Simulation summary

α-cristobalite SiO2(101), 4.9 ≡Si–OH per nm², one impact of a neutral 50 eV Ar atom, perpendicular incidence, path 0.60 Å from H lying 0.1 Å above the top and 1.31 Å from O lying 0.3 Å below the top, slab temperature 0 K, at the time of largest force on the projectile by PBEsol on r²SCAN geometries (remark: not checked against measurements; one trajectory, not a mean) -> potential energy referenced to the undisturbed surface and a distant projectile 25.23 eV
free monolayer of h-BN, one impact of a neutral 5 eV Cl atom, incident along the normal, aimed at a point 0.1 Å from the highest B atom, on a line that passes 0.10 Å from B at the top and 1.38 Å from N at the top, slab at 0 K, at the moment of the greatest force on the projectile by DFT (r2SCAN) (remark: not checked against measurements; one trajectory, not a mean) -> potential energy referenced to the undisturbed surface and a distant projectile 3.03 eV
rearranged configuration of F- and NH-bearing amorphous Si3N4, one impact of a neutral 25 eV Br atom, impinging along the normal, aimed 0.1 Å from the highest Si, with the line 0.69 Å from an F atom 0.6 Å over the top and 0.10 Å from an Si atom 0.8 Å under the top, surface at 0 K, at maximum projectile force by RPBE on r²SCAN geometries (remark: not checked against measurements; one trajectory, not a mean; a learned potential made the glass) -> potential energy referenced to the undisturbed surface and a distant projectile 5.38 eV
bare TiN(100) surface, one impact of a neutral 15 eV Ar atom, incidence along the surface normal, lateral distance 1.08 Å to an N at the top and 1.12 Å to a Ti 0.2 Å below the top, slab temperature 0 K, at peak projectile force by RPBE on r²SCAN geometries (remark: not checked against measurements; one trajectory, not a mean) -> potential energy referenced to the undisturbed surface and a distant projectile 10.01 eV
GaN(0001) partially Cl-terminated, 3 Cl to every 4 top-layer Ga, one impact of a neutral 50 eV Ar atom, normal incidence (polar angle 0°), impact parameter 0.1 Å to the highest atom (Cl), 0.13 Å to Cl 2.1 Å above the top and 0.40 Å to Ga at the top, slab temperature 0 K, at the force maximum on the projectile by RPBE on r²SCAN geometries (remark: not checked against measurements; one trajectory, not a mean) -> potential energy referenced to the undisturbed surface and a distant projectile 26.18 eV
Si(111) bearing one H on each top Si atom, 5.2 per nm² of these then exchanged for Br, one impact of a neutral 25 eV Ar atom, normal incidence, b(Br) = 0.73 Å and b(Si) = 0.72 Å, with Br 2.2 Å above the top and Si at it, T_s = 0 K, taken at maximum projectile force by HSE06 on r²SCAN geometries (remark: not checked against measurements; one trajectory, not a mean) -> potential energy referenced to the undisturbed surface and a distant projectile 14.75 eV
Si0.5Ge0.5(100)-2×1 passivated with one chlorine atom per dimer atom, one impact of a neutral 15 eV Ar atom, normal incidence (polar angle 0°), impact parameter 0.1 Å to the highest atom (Cl), 0.10 Å to Cl 2.0 Å above the top and 0.75 Å to Ge at the top, slab temperature 0 K, at the force maximum on the projectile by r²SCAN+rVV10 on r²SCAN geometries (remark: not checked against measurements; one trajectory, not a mean) -> potential energy referenced to the undisturbed surface and a distant projectile 8.39 eV
clean W(110) surface, one impact of a neutral 25 eV Kr atom, impacting along the normal, in-plane distances 0.87 Å from the uppermost W and 0.84 Å from an W 2.1 Å below the top, at 0 K, when the force on the projectile peaks by r²SCAN+rVV10 on r²SCAN geometries (remark: not checked against measurements; one trajectory, not a mean) -> potential energy referenced to the undisturbed surface and a distant projectile 14.85 eV
clean Cu(110) surface, one impact of a neutral 25 eV Ar atom, impacting along the normal, in-plane distances 1.25 Å from the uppermost Cu and 1.01 Å from an Cu 1.1 Å below the top, at 0 K, when the force on the projectile peaks by PBEsol on r²SCAN geometries (remark: not checked against measurements; one trajectory, not a mean) -> potential energy referenced to the undisturbed surface and a distant projectile 11.97 eV